First-principles data

We ran HSE06+D3(BJ) on Cd2SbAsBr2 (Pm) (remark: doubtful: it includes the strain energy of another functional's geometry) and found that its energy relative to the composition-weighted average of CdSbBr and CdAsBr in their P21/m forms is -3.262 meV/atom.